Simulation summary

Calculations on a 2D form of trigonal bismuth tellurium iodide (space group No. 156) (3 layers thick) with PET-MAD-S 1.6+D3(BJ) (machine-learned potential) yield a cleavage energy of 0.3 J/m².

With PBEsol, we obtain for a neutral Te vacancy defect in alpha-germanium(II) telluride (space group No. 160) (32-atom supercell at +1% equibiaxial strain parallel to (0001), Te-rich growth conditions) a defect formation energy of 2.1 eV.